First-principles data

MgZnGe$_{2}$O$_{6}$ (R3), under biaxial strain of -2% in the (0001) plane; MACE-MPA-0 (machine-learned potential); energy relative to the unstrained cell: 10.93 meV/atom; mean in-plane stress, positive in tension: -8.800 GPa
Be$_{3}$ZnO$_{3}$Se (Pm), -0.75% uniaxial strain parallel to [100]; SevenNet-0+D3(BJ) (machine-learned potential); energy relative to the unstrained cell: 0.183 meV/atom; uniaxial stress, positive in tension: -0.714 GPa